Computed values

Task: estimate the r²SCAN on HSE06 geometries result for N substituting for O adjacent to Al substituting for Si in α-quartz SiO2 (charge state 0, total spin 1, approximate point group C1).
Answer: net spin magnetization summed over all Al sites -0.01 electrons, net spin magnetization summed over all N sites 1.76 electrons, net spin magnetization summed over all O sites 0.24 electrons and net spin magnetization summed over all Si sites 0.01 electrons